Simulation summary

Calculations on Zr2Au4Ga3 (space group C2/m) with PET-MAD-S 1.6 (machine-learned potential) yield an atomic volume of 18.4 Å³/atom. With rMS-RPBEl, we obtain for Mn3O (space group P6322) (remark: not the ground state) a net magnetic moment μ of 2.92 μB/atom. With DFT (PBEsol), we obtain for Ag2BaSiO3Se (space group Cmm2, orthorhombic) an atomic volume of 17.5 Å³/atom. With r2SCAN meta-GGA, we obtain for ordered Ni2Si0.5Ge0.5 (space group Pmn21, orthorhombic) a DOS within ~0.4 eV of E_F of 0.405 states/eV per atom, a Voigt–Reuss–Hill shear modulus of 61.23 GPa, a Hill-averaged Young's modulus of 166.3 GPa, a Poisson's ratio (Voigt–Reuss–Hill average) of 0.358, an aggregate compressional wave velocity V_P of 5.762 km/s and a transverse sound velocity v_t of the polycrystalline aggregate of 2.710 km/s. With DFT (PBEsol), we obtain for Sn5SSe3Te (space group R3m, rhombohedral) (external pressure of 3 GPa) an atomic volume of 25.4 Å³/atom. Calculations on AlTe3 (space group Cmcm, orthorhombic) with rev-vdW-DF2 yield a formation energy per atom of -0.03 eV atom⁻¹. Calculations on Al6CoRh5 (space group Cmmm, orthorhombic) with HSE12 yield an atomic volume of 12.7 Å³/atom. Calculations on Al2In4Y3 (space group C2/m, monoclinic) with HISS yield a calculated bandgap energy of 0.00 eV. With DFT (PBEsol), we obtain for PbCs2F2Br4 (space group C2/m, monoclinic) an atomic volume of 33.2 Å³/atom. With DFT-LDA, we obtain for Au2CaSi2 (space group I4/mmm, tetragonal) (remark: doubtful: it includes the strain energy of another functional's geometry) a formation energy per atom of -0.56 eV atom⁻¹. With DFT-LDA, we obtain for ordered TiSe1.75Te0.25 (space group P3m1, trigonal) a formation energy per atom of -1.10 eV atom⁻¹. Calculations on In4Rh2YLa (space group C2/m, monoclinic) (external pressure of 3 GPa) with DFT-LDA yield a DOS within ~0.4 eV of E_F of 0.505 states/eV per atom. With DFT-LDA, we obtain for SnSrS3 (space group Pm-3m, cubic) a DOS within ~0.2 eV of E_F of 0.414 states/eV per atom. Calculations on Zr2Ta2NbFe (space group C2/m) with LDA (VWN) (remark: doubtful: the average over energy may be far from the value at the Fermi level itself, and can even change the other way) yield a DOS within ~0.2 eV of E_F of 0.895 states/eV per atom. Calculations on L12 CuAu3 (+2% biaxial strain in (110), no Poisson relaxation) with r2SCAN meta-GGA yield a nearest-neighbor distance averaged over all atoms of 2.838 Å, a shortest bond length from Cu to its first coordination sphere of 2.838 Å and a longest Cu bond length in the first coordination shell of 2.895 Å. Calculations on Y2Co2CPb2 (space group C2/m, monoclinic) with PET-OMat-S (machine-learned potential) yield a Voigt–Reuss–Hill shear modulus of 31.43 GPa, a Hill-averaged Young's modulus of 82.55 GPa, a Poisson's ratio (Voigt–Reuss–Hill average) of 0.313, an aggregate compressional wave velocity V_P of 3.646 km/s, a transverse sound velocity v_t of the polycrystalline aggregate of 1.901 km/s and a Debye temperature Θ_D from the average sound velocity of 234.5 K. With r2SCAN meta-GGA, we obtain for Al4B2N2As3P (space group P1, triclinic) (external pressure of 15 GPa) an atomic volume of 13.5 Å³/atom. Calculations on ordered GaTe0.25Se0.75 (space group P63mc, hexagonal) with rev-vdW-DF2 yield a unit-cell parameter a of 3.875 Å, a c of 32.40 Å, a mass density of 5.071 g cm⁻³, a nearest-neighbor distance averaged over all atoms of 2.494 Å, a shortest bond length from Te to its first coordination sphere of 2.629 Å and a longest Te bond length in the first coordination shell of 2.629 Å. Calculations on Hf2PbBaO6 (space group Pmm2, orthorhombic) with r2SCAN meta-GGA (remark: doubtful) yield a harmonic mean of the directional hole effective masses of 1.605 mₑ. Calculations on cubic double perovskite PSN with HSE06 hybrid DFT yield an atomic volume of 13.4 Å³/atom. Calculations on nickel diselenide (NiSe2) (space group P63/mmc, hexagonal) with HSE06 hybrid DFT yield a DOS within ~0.2 eV of E_F of 0.376 states/eV per atom. Calculations on TiPd2 (space group I4/mmm) (+3% uniaxial strain along [100], other dimensions held) with TASK yield a DOS within ~0.2 eV of E_F of 0.578 states/eV per atom and an average Fermi velocity of 3.641 10⁵ m/s. With DFT (PBEsol), we obtain for AlB4N5 (space group I-4, tetragonal) (uniaxially strained by +3% along [001], zero transverse strain) a harmonic mean of the directional hole effective masses of 0.600 mₑ, an elastic strain energy of 11.01 meV/atom and a uniaxial stress (tension positive) of 17.86 GPa. Calculations on AuAg (space group Pm-3m) with WC (remark: doubtful: it includes the strain energy of another functional's geometry) yield an energy difference ΔE with respect to the P21/m phase of 36.58 meV/atom. Calculations on Rb2O8IBr (space group I-4m2, tetragonal) with DFT (PBEsol) yield an atomic volume of 19.2 Å³/atom. With HSE06 hybrid DFT, we obtain for MnBPb (space group P21/m, monoclinic) (udud magnetic order) a DOS within ~0.4 eV of E_F of 0.365 states/eV per atom and a maximum site-projected spin moment of 3.413 Bohr magnetons. With rMS-RPBEl, we obtain for HgSnZnSe3 (space group P3m1) an atomic volume of 23.1 Å³/atom. With MACE-MPA-0 (machine-learned potential), we obtain for Sr5N2Se2 (space group C2/m, monoclinic) a formation energy per atom of -1.15 eV atom⁻¹. Calculations on Au3Ni3Mn2 (space group Pmmm, orthorhombic) with DFT (PBEsol) (remark: doubtful) yield a near-E_F spin polarization of 32.46 %. Calculations on Ta2CuSb3 (space group P-4m2, tetragonal) with MACE-MPA-0 (machine-learned potential) yield an elastic stiffness c44 of 78.96 GPa, a Poisson's ratio (Voigt–Reuss–Hill average) of 0.288, an aggregate compressional wave velocity V_P of 4.655 km/s, a transverse sound velocity v_t of the polycrystalline aggregate of 2.541 km/s and a Debye temperature Θ_D from the average sound velocity of 312.7 K. Calculations on C12H12P2S2 (space group P-1, triclinic) (external pressure of 3 GPa) with HSE12s (remark: doubtful) yield an average electron effective mass of 1.16 mₑ. With OFR2, we obtain for LuYAsSb (space group R3m) a DOS within ~0.2 eV of E_F of 0.132 states/eV per atom.